- Sc₂Cr₃Co₉As₇ (space group P6̄): DFT-PBE average volume per atom 13.5 Å³ per atom
- MgSnZn₂O₄ (space group P3m1): DFT-PBE average volume per atom 13.9 Å³ per atom
- gallium tantalate (GaTaO₄) (space group C2): MACE-MPA-0 (machine-learned potential) (remark: without LO-TO splitting) highest-frequency Γ mode without LO–TO splitting 926 cm-1
- MgZn₅O₆ (space group Cm), -2% [100] uniaxial strain: MACE-MPA-0 (machine-learned potential) energy difference ΔE with respect to the unstrained lattice 1.749 meV/atom, applied uniaxial stress (σ > 0 for tension) -2.242 GPa
- LiNbO3-type lithium tantalate, -2.4% equibiaxial strain in (112̄0): vdW-DF-cx (remark: doubtful) harmonic mean of the directional hole effective masses 2.086 m₀
- Ni₄HCl (space group P2/m): DFT-r2SCAN electronic density of states near the Fermi level (within about 0.2 eV) 0.825 states/eV per atom, spin polarisation near the Fermi level -84.09 %, largest atomic spin magnetic moment 0.698 μ_B
- Ga2PSb (space group R3m), at 8 GPa: DFT (LDA) average volume per atom 21.6 Å³ per atom
- wurtzite aluminum arsenide: DFT (LDA) min. optical phonon freq. at Γ (imag. as negative) 68.04 cm-1
- FeIrPd₂ (space group Fm3̄m): DFT-PBEsol electronic density of states near the Fermi level (within about 0.2 eV) 1.441 states/eV per atom, average vF 2.403 10⁵ m/s, spin polarisation near the Fermi level -0.47 %, largest atomic spin magnetic moment 3.018 μ_B
- YLuSi₂O₇ (space group C2): RPBE (remark: doubtful: it includes the strain energy of another functional's geometry) ΔHf -2.97 eV/atom
- Sc₂InN₃ (space group P3̄m1): DFT-PBE harmonic mean of the directional hole effective masses 0.413 m₀
- rock salt lead telluride, -0.5% equibiaxial strain in (001): PBE0@PBE calculated energy band gap 1.56 eV [experiment: unstrained PbTe (Fm-3m): band gap 0.3 eV (298 K)]
- HfTiN2 (space group P4/mmm), +1.5% biaxial strain in the (001) plane: LAK electronic density of states near the Fermi level (within about 0.2 eV) 0.430 states/eV per atom, average vF 7.123 10⁵ m/s, half-trace of the in-plane stress tensor (compression negative) 8.714 GPa
- Al₃B₅N₈ (space group Pmm2), under an applied pressure of 1 GPa: rev-vdW-DF2 calculated minimum direct band gap 2.759 eV
- CoPt (space group Pm-3m): vdW-DF-C09 net magnetic moment μ 1.12 μB per atom [experiment: CoPt (L1_0, P4/mmm): saturation moment per atom 0.95 μB (sample only partially ordered, neutron diffraction)]
- In₃GaSe₄ (space group P3m1), -1% [112̄0] uniaxial strain: SevenNet-l3i5+D3(BJ) (machine-learned potential) average volume per atom 28.4 Å³ per atom